Simulation summary

bare Au(111), ordered monolayer of the phosphonic acid C18H39O3P (R-PO(OH)2 → RPO3* + H2, R = octadecyl), 3.92 molecules per nm², 2 per cell
functional: BEEF-vdW on rev-vdW-DF2 geometries
remark: this kind of calculation missed its lab check; such changes were mostly too negative; without the herringbone reconstruction
work function difference (coated minus uncoated): 0.33 eV